1. a-InGaZnO4 obtained at a quenching rate of 3 K ps⁻¹, O atom (bonded to 1 Ga and 2 Zn; 3.32 Å from the defect) at an O vacancy (charge 0; the missing O was bonded to 2 In and 1 Ga; nearest metals Ga at 1.5 Å, In at 1.8 Å, In at 2.4 Å, Zn at 3.2 Å and Zn at 3.2 Å): DFT-r2SCAN (remark: not checked against measurements; a learned potential made the glass; with the core hole its sign may differ) ΔE_B(O 1s, initial state) with respect to the pristine-film O average -0.46 eV, initial-state ΔBE(O 1s) vs. the same atom without the defect 0.01 eV
2. amorphous InGaZnO_x (In/Ga/Zn molar ratio 1/1/2), O atom (bonded to 2 In, 1 Ga and 1 Zn; 3.24 Å from the defect) at an O vacancy holding two H (charge +2; as one H on metal and a hydroxyl; the missing O was bonded to 2 In and 2 Zn; nearest metals In at 2.0 Å, Zn at 2.5 Å, In at 2.8 Å, Zn at 3.1 Å and Zn at 3.5 Å): DFT-r2SCAN (remark: not checked against measurements; a learned potential made the glass; without the cell's charged background, about 0.2 eV higher per unit of positive charge; with the core hole its sign may differ) ΔE_B(O 1s, initial state) with respect to the pristine-film O average 0.35 eV, initial-state ΔBE(O 1s) vs. the same atom without the defect 0.17 eV